{"compound": "ScSbTe₃", "space_group": "R3m", "method": "vdW-DF-cx", "formation energy [eV/atom]": -0.7}
{"compound": "Li₂PbSnBi₅Sb", "space_group": "R3m", "method": "r2SCAN+rVV10", "formation energy [eV/atom]": -0.2}